Crystal & Space group & Method & Result \\
\hline
CsSbTeO$_6$ & P312, #149 & r2SCAN shifted to the HSE06 gap & E$_{onset}$ (direct absorption, α = 1/μm) 5.14 eV; calculated energy difference ΔE (absorption onset minus band gap) 0.64 eV; E$_{onset}$ (direct absorption, α = 10/μm) 5.46 eV; α$_{direct}$ at λ = 589 nm 0.00 per μm; limiting efficiency of a 0.5-micrometre-thick solar cell based on the direct absorption spectrum 0.0 % \\
Sr$_2$PdTiO$_6$ & I4/m, #87 & r2SCAN shifted to the HSE06 gap & calculated energy difference ΔE (absorption onset minus band gap) 0.21 eV; E$_{onset}$ (direct absorption, α = 10/μm) 3.05 eV; α$_{direct}$ at λ = 589 nm 0.00 per μm; limiting efficiency of a 0.5-micrometre-thick solar cell based on the direct absorption spectrum 11.7 % \\
Sc$_9$C$_2$Bi$_3$ & P-3m1, #164 & r2SCAN meta-GGA & Sc 3d partial density of states at the Fermi level per eV per Sc atom 0.98; C 2p partial density of states at the Fermi level per eV per C atom 0.065; Bi 6s partial density of states at the Fermi level per eV per Bi atom 0.012; Bi 6p partial density of states at the Fermi level per eV per Bi atom 0.073 \\
NiIr$_3$Ga$_4$ & I4/mmm, #139 & r2SCAN meta-GGA & imaginary part of the dielectric constant due to interband transitions at 0.5 eV 37; imaginary part of the dielectric constant due to interband transitions at 0.75 eV 21; imaginary part of the dielectric constant due to interband transitions at 1 eV 24; imaginary part of the dielectric constant due to interband transitions at 1.25 eV 20; imaginary part of the dielectric constant due to interband transitions at 1.5 eV 19; imaginary part of the dielectric constant due to interband transitions at 2 eV 17 \\
Hg2NiTeO6 & R-3 & HSE06 hybrid DFT & calculated minimum direct band gap 1.83 eV; calculated band gap with SOC 1.76 eV \\
CoRh$_2$Ir$_2$ & Immm, #71 & r2SCAN meta-GGA & resistivity–mean free path product along the worst axis 10.3 ×10⁻¹⁶ Ω m² \\
ScCu$_2$Zn$_2$ & P2$_1$/m, #11 & r2SCAN meta-GGA & 3d-projected electron count per Sc site in the occupied bands 2.1; barycentre of the filled part of the Sc 3d band referenced to the Fermi energy -2.02 eV; 3d-projected electron count per Cu site in the occupied bands 9.7; barycentre of the filled part of the Cu 3d band referenced to the Fermi energy -3.39 eV; 3d-projected electron count per Zn site in the occupied bands 10; barycentre of the filled part of the Zn 3d band referenced to the Fermi energy -7.33 eV \\
manganic sulfate & C2/c, #15 & r2SCAN+U & hole mass 8° off the c-axis 5.9 m_e; effective mass of holes at 8° to the bc-plane normal 26 m_e; hole effective mass along the b axis 27 m_e \\